Computed values

Crystal; Case; Method; Remark; Result
elementary step cyclo[C(CH2)CHCHCHCH]* → cyclo[C(CH)CHCHCHCH]* + H* on Si-terminated HfSi (210), axes b < c < a; -; RPBE//rev-vdW-DF2; not checked against measurements; reaction energy (each species adsorbed separately) 0.70 eV
reaction HI* → H* + I* on Ru(0001) precovered with 1.3 PhEt per nm²; 1.59 nm² cell, PhEt: ethylbenzene; rev-vdW-DF2; not checked against measurements; reaction energy (each species adsorbed separately) -2.21 eV
otherwise clean pseudomorphic Si0.5Ge0.5(001)-2×1 on Si (−2.0% in-plane strain); "reaction GeH2* → GeH* + H* (decomposition of an adsorbed fragment; the group's H moves to a surface Si atom that is two bonds from its site) bridging the two atoms of one dimer (Si and Si), 2.36 nm² supercell"; rev-vdW-DF2//r²SCAN+rVV10; "not checked against measurements; one random arrangement of the alloy; the path was followed in a higher electronic state"; reaction energy -0.33 eV
dissociation of adsorbed CH2C(O)O into adsorbed CHC(O)O and H on Rh(100); -; RPBE//rev-vdW-DF2; not checked against measurements; reaction energy (each species adsorbed separately) 0.07 eV
surface reaction cyclo[C(CH2CH3)(SiI)CHCHCHCH]* -> cyclo[C(CH2CH3)(Si)CHCHCHCH]* + I* on mixed Ni–Si-terminated NiSi(010) (cell setting with b < a < c); -; rev-vdW-DF2; not checked against measurements; reaction energy (each species adsorbed separately) -0.12 eV
amorphous GeSe2; reaction Se-Se + HCl → Se-Cl + H-Se of one molecule with one Se-Se bond, at one 2.44 Å bond picked as typical, with the attacked Se bonded to 1 Ge and 1 Se, and the leaving Se to 1 Ge and 1 Se at an angle of 93° to the bond; rev-vdW-DF2 on r²SCAN+rVV10 geometries; "the same calculation in r2SCAN+rVV10 missed its lab check on reaction energies; a learned potential made the glass"; reaction energy (from the free gas and the empty glass, negative if favourable) 0.68 eV
the reaction Si2H6* → 2 SiH3* on Si-terminated PtSi(011) (axes b < a < c) precovered with 3.8 CH2CHCH2 per nm²; 1.58 nm² cell; optB88-vdW//rev-vdW-DF2; not checked against measurements; reaction energy (each species adsorbed separately) -0.99 eV
unpassivated GaAs(110) surface; "etch step *AsH2 + *AsH → *As + AsH3(g) (AsH3 forming from AsH2 and a neighbouring AsH; once the site has reacted with 3 HF), cell area 1.35 nm²"; RPBE//r²SCAN+rVV10; "not checked against measurements; other bonds change too; the initial surface may have a lower form; the reference surface relaxed to a lower form"; reaction energy (to the separated products, at the best site found) -0.11 eV
AlAs (110) surface, otherwise clean; "reaction AsH2* → AsH* + H* (decomposition of an adsorbed fragment; the group's H moves to a surface As atom that is three or more bonds from its site) at two bonded surface atoms (Al-AsH2 and As-H), 1.36 nm² supercell"; r²SCAN+rVV10; not checked against measurements; reaction energy 0.94 eV
the reaction CCHCH2CHCCHCO* → CHCCHCH2CHC* + CO* on Pt(111); -; RPBE//rev-vdW-DF2; not checked against measurements; reaction energy (each species adsorbed separately) -0.31 eV
reaction MoF5* + SiI3* → MoF4* + SiFI3* on Si-terminated hexagonal MoSi2(10-11); -; RPBE//rev-vdW-DF2; "this method puts whole depositions too far uphill; the surface itself rearranges; an adsorbate has partly split"; reaction energy (each species adsorbed separately) -0.22 eV
CHCHCCH + O → CHCCHC + OH reaction with all species adsorbed on Ir(100); -; r²SCAN+rVV10//rev-vdW-DF2; not checked against measurements; reaction energy (each species adsorbed separately) 0.07 eV
α-Al2O3(0001), hydroxylated, 15.3 bridging OH groups/nm²; "reaction O-H* + O-AlMe2* → (O)2AlMe* + CH4 (later ligand exchange; following O-H* + AlMe3 → O-AlMe2* + CH4; the grafted Al is bonded to one O and one OH of the surface), 1.37 nm² supercell"; RPBE//r²SCAN+rVV10; not checked against measurements; reaction energy (to the separated products, at the best site found) -1.92 eV
hydroxylated rutile-SnO2(110) carrying 4.7 terminal OH nm⁻² and 4.7 bridging OH nm⁻²; "reaction O-H* + O-SnBr3* → (O)2SnBr2* + HBr (later ligand exchange; following O-H* + SnBr4 → O-SnBr3* + HBr; the grafted Sn is bonded to one O and one OH of the surface), 1.29 nm² supercell"; RPBE//r²SCAN+rVV10; "not checked against measurements; sensitive to the slab's thickness"; "reaction energy (to the separated products) 0.89 eV; reaction energy (to the adsorbed products, before desorption) 1.07 eV; desorption energy of the gaseous product -0.18 eV"
amorphous InGaZnO4 with 6.9 OH/nm²; "reaction O-Sn(NMe2)3* + H2O → O-Sn(NMe2)2(OH)* + HNMe2 (co-reactant's ligand exchange; following O-H* + Sn(NMe2)4 → O-Sn(NMe2)3* + HNMe2; the grafted Sn is bonded to two O of the surface), 1.16 nm² supercell"; HSE06-D3(BJ)//r²SCAN+rVV10; "not checked against measurements; one patch of a glass that a learned potential made"; reaction energy (from the separated reactants to the separated products, at the best site found) -0.38 eV
Al(C2H5)Cl* → AlCl* + C2H5* on Al/Ru-terminated RuAl(110); -; rev-vdW-DF2; this method puts whole depositions too far uphill; reaction energy (each species adsorbed separately) -0.24 eV
LaAlO3 (amorphous); reaction Al-O + H2O → Al-OH + H-O of one molecule with one Al-O bond, attack on Al in one AlO4 unit, breaking a representative 1.75 Å bond to O with 2 Al and 2 La neighbors at 85°, 121° and 126° to that bond; rev-vdW-DF2 on r²SCAN+rVV10 geometries; "the same calculation in r2SCAN+rVV10 missed its lab check on reaction energies; a learned potential made the glass; other bonds change too; the search is unsure in glasses with a metal"; reaction energy (from the free gas and the empty glass, negative if favourable) 0.21 eV
reaction Al(MeCp)Cl2* → AlCl2* + (MeCp)* on Al-terminated D023-ZrAl3(110); -; rev-vdW-DF2; this method puts whole depositions too far uphill; reaction energy (each species adsorbed separately) 0.18 eV
loss of one H atom from adsorbed HCHO to the Mo(110) surface, leaving HCO* and H*, at an oxygen precoverage of 10.7 atoms per nm²; supercell area of 1.12 nm²; r²SCAN+rVV10//rev-vdW-DF2; "not checked against measurements; the layer rearranges into a lower form than its reference; the layer has a lower arrangement that the search missed"; reaction energy (each species adsorbed separately) -0.22 eV
fluorine-passivated Si(100)-2×1 surface with one fluorine atom on each dimer atom; "etch step (*Si)2(*SiF)SiF → the surface without it + SiF2(g) (SiF2 leaving, with its neighbour's F; biaxially strained by +2%), cell area 1.23 nm²"; HSE06-D3(BJ)//r²SCAN+rVV10; "r2SCAN+rVV10 missed its lab check on desorption; for the first to leave a perfect terrace"; "reaction energy (to the separated products) 5.23 eV; desorption energy of the gaseous product 0.43 eV"
surface reaction Si3H8* → SiH3SiHSiH3* + H* over CoSi(100) (Co/Si termination) at an iPr-dad coverage of 0.6 per nm²; 1.56 nm² cell, iPr-dad: 1,4-diisopropyl-1,4-diazabutadiene; r²SCAN+rVV10//rev-vdW-DF2; "not checked against measurements; an adsorbate has partly split; an adsorbed state may be short-lived; it may split as it lands; the slab's lower magnetic state isn't used"; reaction energy (each species adsorbed separately) -0.66 eV
GaN(000-1)-(2×2)-Ga_ad, clean surface; "reaction Zn(C2H5)2(g) → ZnC2H5* + C2H5* (dissociative adsorption; ZnC2H5 goes to the N rest atom and C2H5 to the Ga adatom) at an adatom and the nearest rest atom (bare Ga and bare N), 1.05 nm² supercell"; r²SCAN+rVV10; not checked against measurements; reaction energy (from the separated reactants to the product) -3.73 eV
fluorinated (10-10)-oriented wurtzite ZnO, fluorine areal density 11.9×10¹⁴ cm⁻²; ligand transfer F* + B(NMe2)3 → NMe2* + BF(NMe2)2, which hands NMe2 to a top Zn atom (originally bonded to 4 F and 1 O), 1.34 nm² supercell; HSE06-D3(BJ)//r²SCAN+rVV10; "not checked against measurements; the surface is metastable, as it has a lower form"; reaction energy (from the separated reactants to the separated products, in the surface's lowest form found) -0.61 eV
the reaction SiI2* → SiI* + I* on Si/Ti-terminated Ti5Si3(0001); -; optB88-vdW//rev-vdW-DF2; "not checked against measurements; the program warned about an electronic state"; reaction energy (each species adsorbed separately) -0.91 eV